Simulation summary

When YHSe2 in P21/m is calculated with rVV10, the hole eff. mass (directional harmonic avg.) is 0.529 m0, the shear modulus (VRH average) is 15.24 GPa, the VRH-averaged elastic modulus E is 38.51 GPa and the Voigt-Reuss-Hill Poisson ratio ν_VRH is 0.264.
When monoclinic LiNbF6 in C2/m, no. 12 is calculated with DFT (PBEsol) (remark: doubtful), the hole eff. mass (directional harmonic avg.) is 4.093 m0.
We ran WC on rhombohedral Cs3Li3As2 in R-3m, no. 166 (remark: doubtful) and found that its hole eff. mass (directional harmonic avg.) is 1.625 m0.
We ran DFT (r2SCAN) on monoclinic La2GaCu3O6 in C2/m, no. 12 and found that its hole eff. mass (directional harmonic avg.) is 2.613 m0 and its frequency of the highest optical mode at Γ in the computed cell is 677.2 cm^-1.
When monoclinic K2Li2MgZnTe4 in Cm, no. 8 is calculated with DFT (r2SCAN), the hole eff. mass (directional harmonic avg.) is 0.597 m0, the frequency of the highest optical mode at Γ in the computed cell is 351.6 cm^-1 and the alloy formation enthalpy from the P3m1 parent compounds KLiZnTe2 and KLiMgTe2 is 2.472 meV per atom.
We ran DFT (PBEsol) on orthorhombic Cd3ZnTe3S in Pmm2, no. 25 and found that its hole eff. mass (directional harmonic avg.) is 0.468 m0, its shear modulus (VRH average) is 16.70 GPa, its VRH-averaged elastic modulus E is 44.69 GPa, its frequency of the highest optical mode at Γ in the computed cell is 256.2 cm^-1, its alloy formation enthalpy from the Pmm2 parent compounds Cd3ZnS4 and Cd3ZnTe4 is 34.54 meV per atom and its Voigt-Reuss-Hill Poisson ratio ν_VRH is 0.338.
We ran rev-vdW-DF2 on trigonal CaNa2S2 in P-3m1, no. 164 and found that its hole eff. mass (directional harmonic avg.) is 1.399 m0, its shear modulus (VRH average) is 23.97 GPa, its VRH-averaged elastic modulus E is 60.05 GPa, its elastic constant C11 is 72.87 GPa and its elastic constant C12 is 28.71 GPa.
We ran DFT (LDA) on monoclinic NaLiCdO2 in C2/m, no. 12 (remark: doubtful) and found that its hole eff. mass (directional harmonic avg.) is 0.758 m0.
We ran DFT (PBEsol) on monoclinic Zn5S3Te2 in C2, no. 5 and found that its hole eff. mass (directional harmonic avg.) is 0.309 m0, its shear modulus (VRH average) is 29.75 GPa, its VRH-averaged elastic modulus E is 77.41 GPa, its frequency of the highest optical mode at Γ in the computed cell is 312.8 cm^-1, its Voigt-Reuss-Hill Poisson ratio ν_VRH is 0.301 and its longitudinal wave speed c_L in a polycrystal is 4.553 km/s.
We ran DFT (PBEsol) on ScAuS2 in R-3m and found that its hole eff. mass (directional harmonic avg.) is 0.386 m0, its shear modulus (VRH average) is 17.29 GPa, its VRH-averaged elastic modulus E is 47.93 GPa, its elastic constant C11 is 78.23 GPa and its elastic constant C12 is 35.17 GPa.
When CaInAlCl6 in P312 is calculated with DFT (LDA) (remark: doubtful), the hole eff. mass (directional harmonic avg.) is 0.754 m0.
When trigonal CaAg2Te2 in P-3m1, no. 164 is calculated with AM05, the hole eff. mass (directional harmonic avg.) is 0.230 m0.
We ran DFT (PBEsol) on hexagonal LaInS2 in P63/mmc, no. 194 and found that its hole eff. mass (directional harmonic avg.) is 0.371 m0, its shear modulus (VRH average) is 18.19 GPa, its VRH-averaged elastic modulus E is 47.88 GPa, its elastic constant C11 is 67.04 GPa and its elastic constant C12 is 32.05 GPa.
When orthorhombic YIn2GaN4 in Pmm2, no. 25 is calculated with r2SCAN+rVV10 (remark: doubtful), the hole eff. mass (directional harmonic avg.) is 1.451 m0.
We ran TASK on tetragonal K5RbTe2F2 in I4/mmm, no. 139 and found that its hole eff. mass (directional harmonic avg.) is 1.011 m0.
When tetragonal ZnHfN2 in I-42d, no. 122 is calculated with DFT (PBEsol) (remark: doubtful), the hole eff. mass (directional harmonic avg.) is 1.370 m0.